First-principles data

Calculations on the P_Si–C_Si complex in β-Si₃N₄ (P6₃/m, hexagonal) (charge 0, spin 1/2, about C1 symmetry, nucleus: Si with 4 N at 1.72 to 1.74 Å, 2.52 Å from the atom with the most spin) with DFT-HSE06 yield a local spin population from Voronoi analysis of 0.034 electrons, a N_s↑ − N_s↓ in the atom's PAW sphere of 0.008 electrons, a PAW-sphere p spin population of the atom of 0.010 electrons and a d-orbital spin population in the atom's PAW sphere of 0.007 electrons.